Calculated properties

- CdHg3S2Te2 [R3m, #160], +1% [1-100] uniaxial strain: DFT (r2SCAN) mean transverse strain -0.371 %